Calculated properties

With HSE06 hybrid DFT, we obtain for stannite CuGaSe4Zn2 (temperature: 300) a lattice thermal conductivity along c at 300 K by the Boltzmann equation in HSE06 of 9.23 W/(m K).
With r2SCAN meta-GGA, we obtain for As2Ca3O6 [R-3, No. 148] a net magnetic moment of 0.00 μB per atom.
With r2SCAN+rVV10, we obtain for Na3Se4 [C2] a formation energy of -0.82 eV per atom.
Calculations on Ba2GaNbO6 [Fm-3m] with HSE06 hybrid DFT yield a calculated least direct gap of 4.83 eV.